Simulation summary

Calculations on monoclinic As3 B1 In4 Sb2 (space group Cm) with PBEsol yield an enthalpy of formation of 0.01 eV/atom.
With PBEsol, we obtain for In2SbBi (space group I-42d) an enthalpy of formation of -0.01 eV/atom.
With N12, we obtain for rhombohedral Pb5 Sn3 (space group R3m) an enthalpy of formation of 0.28 eV/atom.
Calculations on hexagonal Ag1 As2 Li1 Sr2 (space group P-6m2) with MACE-MPA-0 (machine-learned potential) yield an enthalpy of formation of -0.91 eV/atom.
Calculations on rhombohedral Hf1 N2 Ti1 Zr1 (space group R3m) with MS0 yield an enthalpy of formation of -1.51 eV/atom.
With r2SCAN, we obtain for rhombohedral Cu3 Ge1 Zn2 (space group R-3m) an enthalpy of formation of 0.05 eV/atom.
Calculations on tetragonal Al4 Co3 Cu1 (space group P4/mmm) with HSE06 yield an enthalpy of formation of -0.39 eV/atom.
With PBEsol, we obtain for rhombohedral I6 In1 Na2 Sb1 (space group R3) an enthalpy of formation of -0.89 eV/atom.
Calculations on tetragonal Al3 La1 Ni1 (space group I4mm) with BLYP yield an enthalpy of formation of -0.63 eV/atom.
Calculations on YAgZn (space group P-6m2) with PET-OMAD-S (machine-learned potential) yield an enthalpy of formation of -0.35 eV/atom.
Calculations on cubic P1 Pd2 (space group Fm-3m) with SG4 yield an enthalpy of formation of -0.47 eV/atom.
With MS-B86bl, we obtain for K2InBiIBr5 (space group P1) (remark: doubtful: it includes the strain energy of another functional's geometry) an enthalpy of formation of -1.08 eV/atom.
Calculations on tetragonal Ge2 La1 Mg1 Ru2 (space group P4mm) with HSE06 yield an enthalpy of formation of -0.68 eV/atom.
With r2SCAN+SOC, we obtain for monoclinic As5 Ca4 Sn3 (space group Cm) an enthalpy of formation of -0.69 eV/atom.
With SevenNet-0 (machine-learned potential), we obtain for hexagonal Ag1 Al1 Ni1 Zr1 (space group P-6m2) an enthalpy of formation of -0.34 eV/atom.
Calculations on orthorhombic ScAsO$_4$ (scandium arsenate) (space group Cmmm) with LAK yield an enthalpy of formation of -2.39 eV/atom.
With SevenNet-0+D3(BJ) (machine-learned potential), we obtain for Bi2OSe2 (space group C2/m) an enthalpy of formation of -0.68 eV/atom.
With optB88-vdW, we obtain for tetragonal Ga1 Ge2 Sb1 (space group I-42d) (remark: doubtful: it includes the strain energy of another functional's geometry) an enthalpy of formation of 0.02 eV/atom.
Calculations on CdZn3Te2S2 (space group Amm2) with PBEsol yield an enthalpy of formation of -0.52 eV/atom.
Calculations on orthorhombic N3 Sc1 Ti2 (space group Immm) with PET-MAD-S 1.6 (machine-learned potential) yield an enthalpy of formation of -2.07 eV/atom.
With optB86b-vdW, we obtain for orthorhombic In1 Na3 P2 (space group Ibam) (remark: doubtful: it includes the strain energy of another functional's geometry) an enthalpy of formation of -0.37 eV/atom.
Calculations on Hf2PdCu2 (space group I4/mmm) with BEEF-vdW yield an enthalpy of formation of -0.27 eV/atom.
With HSE06, we obtain for tetragonal Al4 Hf1 Ti2 (space group I4/mmm) an enthalpy of formation of -0.44 eV/atom.
Calculations on orthorhombic Au1 V5 (space group Cmmm) with PET-MAD-S 1.6 (machine-learned potential) yield an enthalpy of formation of -0.03 eV/atom.